VNi5 in Cmmm was studied in SevenNet-0 (machine-learned potential), where its lowest optical phonon at the zone centre (negative if imaginary) equals 154.2 cm⁻¹.
Within DFT (PBEsol), V2MoSi2 in P4/mbm is found to have a lowest optical phonon at the zone centre (negative if imaginary) of 118.0 cm⁻¹.
Mn5Ga2C3 in R-3m was studied in MACE-MPA-0 (machine-learned potential), where its lowest optical phonon at the zone centre (negative if imaginary) equals 58.79 cm⁻¹.
Pt4CoRuCu8 in P2/m was studied in MACE-MPA-0 (machine-learned potential), where its lowest optical phonon at the zone centre (negative if imaginary) equals 37.02 cm⁻¹.
Within PET-OMat-S (machine-learned potential), LiHgSeH in R-3m is found to have a lowest optical phonon at the zone centre (negative if imaginary) of -121.3 cm⁻¹.
Within DFT (PBEsol), CdHgSTe in P3m1 (+0.5% biaxial strain in the (11-20) plane) is found to have a lowest optical phonon at the zone centre (negative if imaginary) of 24.24 cm⁻¹.
Within SevenNet-0 (machine-learned potential), Mn5Rh in Amm2 is found to have a lowest optical phonon at the zone centre (negative if imaginary) of 87.67 cm⁻¹.
UCoGa5 in P4/mmm (+1% uniaxial strain along [001]) was studied in DFT (PBEsol), where its lowest optical phonon at the zone centre (negative if imaginary) equals 105.1 cm⁻¹.
Within PET-OMat-S (machine-learned potential), Zr2Sn in I4/mcm is found to have a lowest optical phonon at the zone centre (negative if imaginary) of 57.93 cm⁻¹.
Au6Si in P4/mmm was studied in DFT (PBEsol), where its lowest optical phonon at the zone centre (negative if imaginary) equals 53.65 cm⁻¹.
HfCSi2O8 in P3 was studied in MACE-MPA-0 (machine-learned potential), where its lowest optical phonon at the zone centre (negative if imaginary) equals -120.0 cm⁻¹.
MoCo5PtAl in Amm2 was studied in EAM (force field), where its lowest optical phonon at the zone centre (negative if imaginary) equals 76.81 cm⁻¹.
Within r2SCAN+D3(BJ), C2N2Se3 in Pnma is found to have a lowest optical phonon at the zone centre (negative if imaginary) of 29.84 cm⁻¹.
Within SevenNet-0 (machine-learned potential), AgCuS (silver copper sulfide) in Cmcm (-1% biaxial strain in the (001) plane) is found to have a lowest optical phonon at the zone centre (negative if imaginary) of 33.62 cm⁻¹.
CS2 (carbon disulfide) in P42/mnm (at 2 GPa) was studied in HSE06+D3, where its lowest optical phonon at the zone centre (negative if imaginary) equals 63.60 cm⁻¹.
TiRuNi2Si5 in P3m1 was studied in PET-OMat-S (machine-learned potential), where its lowest optical phonon at the zone centre (negative if imaginary) equals 88.65 cm⁻¹.